1. monoclinic Sn2Ni3Ag2(010) surface (space group No. 8), 4.0 Å slab: LDA (remark: doubtful: it includes the strain energy of another functional's geometry) surface energy σ 1.32 J/m²
2. BiScSb2Te6, neutral missing Te atom (VTe) (site 2 of 6) in a sheet, supercell of 20 atoms: HSE06 (remark: doubtful) ionization potential (IP) 5.13 eV
3. rhombohedral SnGeSTe(11-20) surface (space group No. 160), 8.2 Å slab: PBEsol electron affinity (EA) 4.05 eV
4. CoFeO4, vanadium incorporated on the Fe sublattice in a sheet, 1 of 6 replaced: LDA mean density of states in a window of roughly ±0.4 eV centred on EF 0.661 states/eV per atom, spin polarization near the Fermi level -59.45 %, net spin magnetization integrated over the cell 14.87 μB, highest spin magnetic moment among all atomic sites 1.725 μB